Simulation summary

gaseous MoO(Me-amd), name: (N,N'-dimethylacetamidinato)oxomolybdenum; B2GP-PLYP-D3(BJ)//ωB97X-D3(BJ) (remark: not checked against measurements; a ground state's spin is unsure; spin-contaminated); AEA: 0.18 eV; E(neutral) − E(anion) at the anion's equilibrium geometry: 0.21 eV
gaseous SnH3(NMe2), name: (dimethylamido)trihydridotin; PBE0-D3(BJ)//ωB97X-D3(BJ) (remark: not checked against measurements; the ion is at best metastable); AEA: -0.10 eV; E(neutral) − E(anion) at the anion's equilibrium geometry: 1.23 eV
gaseous SnHEt3, name: triethylhydridotin; r²SCAN-D4//ωB97X-D3(BJ) (remark: not checked against measurements; the ion is at best metastable); AEA: -0.46 eV; E(neutral) − E(anion) at the anion's equilibrium geometry: 0.80 eV
gaseous GaH3(PMe3), name: trihydrido(trimethylphosphine)gallium; r²SCAN-D4//ωB97X-D3(BJ) (remark: not checked against measurements; the ion is at best metastable; a dipole-bound anion wouldn't show in this basis); adiabatic electron affinity (anion is a weakly bound complex of fragments): -0.39 eV
gaseous Ga(SiMe3)Cl, name: chloro(trimethylsilyl)gallium; ωB97M-V//ωB97X-D3(BJ) (remark: not checked against measurements); AEA: 1.76 eV
gaseous MoCl(NCMe), name: (acetonitrile)chloromolybdenum; ωB97M-V//ωB97X-D3(BJ) (remark: not checked against measurements; a ground state's spin is unsure; spin-contaminated); AEA: 0.69 eV
gaseous HfI3, name: hafnium triiodide; PBE0-D3(BJ)//ωB97X-D3(BJ) (remark: not checked against measurements; a ground state's spin is unsure); AEA: 1.39 eV
gaseous AlMe2Cl, name: chlorodimethylaluminium (DMAC); B2GP-PLYP-D3(BJ)//ωB97X-D3(BJ) (remark: not checked against measurements); AEA: 0.29 eV; E(neutral) − E(anion) at the anion's equilibrium geometry: 1.22 eV
gaseous WClBr, name: bromochlorotungsten; B2GP-PLYP-D3(BJ)//ωB97X-D3(BJ) (remark: not checked against measurements; a ground state's spin is unsure; the ion may have a lower form); AEA: 1.85 eV; E(neutral) − E(anion) at the anion's equilibrium geometry: 2.11 eV
gaseous ClO2, name: chlorine dioxide; r²SCAN-D4//ωB97X-D3(BJ) (remark: this method's mean absolute error is over its lab check's limit); AEA: 1.84 eV
gaseous Ni(EtCp), name: (ethylcyclopentadienyl)nickel; CCSD(T)//ωB97X-D3(BJ) (remark: not checked against measurements; a ground state's spin is unsure); AEA: 0.70 eV; E(neutral) − E(anion) at the anion's equilibrium geometry: 0.99 eV
gaseous CH3NHC(CH2)CHC(CH3)NCH3; ωB97M-V//ωB97X-D3(BJ) (remark: not checked against measurements); AEA: 1.28 eV
gaseous Ti(NH2)2(NMe2), name: diamido(dimethylamido)titanium; r²SCAN-D4//ωB97X-D3(BJ) (remark: not checked against measurements; a ground state's spin is unsure; the ion is at best metastable); AEA: -0.11 eV; E(neutral) − E(anion) at the anion's equilibrium geometry: 0.25 eV
gaseous SiMeF, name: fluoro(methyl)silicon; PBE0-D3(BJ)//ωB97X-D3(BJ) (remark: this method's mean absolute error is over its lab check's limit); AEA: 0.51 eV
gaseous GaMe2(OEt), name: ethoxodimethylgallium; ωB97M-V//ωB97X-D3(BJ) (remark: not checked against measurements; the ion is at best metastable); AEA: -0.01 eV; E(neutral) − E(anion) at the anion's equilibrium geometry: 0.93 eV
gaseous AuCl(PMe3), name: chloro(trimethylphosphine)gold; B2GP-PLYP-D3(BJ)//ωB97X-D3(BJ) (remark: not checked against measurements; the ion is at best metastable; a dipole-bound anion wouldn't show in this basis); adiabatic electron affinity (anion is a weakly bound complex of fragments): -0.75 eV
gaseous LaF2, name: lanthanum difluoride; B2GP-PLYP-D3(BJ)//ωB97X-D3(BJ) (remark: not checked against measurements; the ion may have a lower form); AEA: 0.93 eV; E(neutral) − E(anion) at the anion's equilibrium geometry: 1.03 eV
gaseous MoMe2, name: dimethylmolybdenum; CCSD(T)//ωB97X-D3(BJ) (remark: not checked against measurements; a ground state's spin is unsure); AEA: 0.65 eV; E(neutral) − E(anion) at the anion's equilibrium geometry: 2.09 eV
gaseous GeMe3(OPh), name: trimethyl(phenoxy)germane; B2GP-PLYP-D3(BJ)//ωB97X-D3(BJ) (remark: not checked against measurements; the ion is at best metastable); AEA: -0.68 eV; E(neutral) − E(anion) at the anion's equilibrium geometry: 2.02 eV
gaseous Re(OH)4, name: tetrahydroxorhenium; PBE0-D3(BJ)//ωB97X-D3(BJ) (remark: not checked against measurements; a ground state's spin is unsure); AEA: 1.56 eV; E(neutral) − E(anion) at the anion's equilibrium geometry: 2.07 eV
gaseous NMe2, name: dimethylaminyl radical; PBE0-D3(BJ)//ωB97X-D3(BJ) (remark: this method's mean absolute error is over its lab check's limit); AEA: 0.40 eV
gaseous HOPO2OH; ωB97M-V//ωB97X-D3(BJ) (remark: not checked against measurements); AEA: 4.20 eV
gaseous 4-NCC6H4NH2, name: 4-aminobenzonitrile; r²SCAN-D4//ωB97X-D3(BJ) (remark: this method's mean absolute error is over its lab check's limit; more diffuse functions might bind the anion more; the ion is at best metastable; a dipole-bound anion wouldn't show in this basis); AEA: -0.10 eV
gaseous AlMeF2, name: difluoro(methyl)aluminium; r²SCAN-D4//ωB97X-D3(BJ) (remark: not checked against measurements); AEA: 0.53 eV; E(neutral) − E(anion) at the anion's equilibrium geometry: 1.45 eV
gaseous Ir(dmae)2, name: bis(2-dimethylaminoethoxo)iridium; B2GP-PLYP-D3(BJ)//ωB97X-D3(BJ) (remark: not checked against measurements; more diffuse functions might bind the anion more; the ion is at best metastable); AEA: -0.01 eV; E(neutral) − E(anion) at the anion's equilibrium geometry: 0.30 eV
gaseous MoF3, name: molybdenum trifluoride; B2GP-PLYP-D3(BJ)//ωB97X-D3(BJ) (remark: not checked against measurements; a ground state's spin is unsure); AEA: 1.22 eV; E(neutral) − E(anion) at the anion's equilibrium geometry: 2.28 eV
gaseous ZnH(OH), name: hydrido(hydroxo)zinc; PBE0-D3(BJ)//ωB97X-D3(BJ) (remark: not checked against measurements; the ion is at best metastable); AEA: -0.09 eV; E(neutral) − E(anion) at the anion's equilibrium geometry: 0.59 eV
gaseous WPhF4, name: tetrafluoro(phenyl)tungsten; ωB97M-V//ωB97X-D3(BJ) (remark: not checked against measurements); AEA: 2.17 eV
gaseous ZnCpMe, name: (cyclopentadienyl)(methyl)zinc; r²SCAN-D4//ωB97X-D3(BJ) (remark: not checked against measurements; the ion is at best metastable); adiabatic electron affinity (rearranged anion): -0.07 eV; anion vertical detachment energy (after anion rearrangement): 0.95 eV
gaseous CF2OH; ωB97M-V//ωB97X-D3(BJ) (remark: not checked against measurements); AEA: 1.40 eV
gaseous GaBr2(SMe2), name: dibromo(dimethyl sulfide)gallium; ωB97M-V//ωB97X-D3(BJ) (remark: not checked against measurements); AEA: 2.69 eV
gaseous CoS, name: cobalt monosulfide; PBE0-D3(BJ)//ωB97X-D3(BJ) (remark: not checked against measurements; a ground state's spin is unsure); AEA: 1.67 eV; E(neutral) − E(anion) at the anion's equilibrium geometry: 1.76 eV